DFT results

At the r²SCAN+U level, Tc₂MnSrO₆ (Pc) shows a ρ of 6.15 g cm⁻³ and a decomposition energy (negative if stable) of 56 meV atom⁻¹.

According to r²SCAN+U, Cr₂CsF₆ (P-1) has an atomic volume of 16.0 Å³ per atom.